Q: What does r2SCAN+rVV10 give for the (100) 180° DW in polar Pca21-phase HfO2 (with the tetragonal pattern kept and the polar layers shifted by half a cell) (remark: not checked against measurements; the top may be too high, as the path runs back on itself)?
A: The barrier for rigid one-step wall motion, O staying in its cation tetrahedron is 7.7 mJ/m².

Q: What does LDA on r2SCAN+rVV10 geometries give for the 180° domain wall on (110) in tetragonal PbTiO3 (held at its room-temperature lattice) (remark: not checked against measurements; may not be converged with the cell's length)?
A: The energy barrier for domain-wall motion by one step, per unit area is 80.7 mJ/m².

Task: estimate the HSE06 on r2SCAN+rVV10 geometries result for the 180° domain wall on (100) in polar orthorhombic (Pca21) ZrO2 (with the tetragonal pattern kept and the polar layers shifted by half a cell, at -1% biaxial strain across the polar axis) (remark: not checked against measurements; no true barrier, as the top lies below an end in this method).
Answer: barrier for rigid one-step wall motion, O staying in its cation tetrahedron -2.7 mJ/m²

Task: estimate the HSE06 on r2SCAN+rVV10 geometries result for a 180° ferroelectric domain wall lying in the (31-40) plane of wurtzite BN (kinked IDB*, kink spacing 3½ cells, migrating by kink motion, -4% biaxial strain perpendicular to the polar axis) (remark: not checked against measurements; the path didn't fully converge).
Answer: energy barrier for domain-wall motion by one step, per unit area 540.0 mJ/m²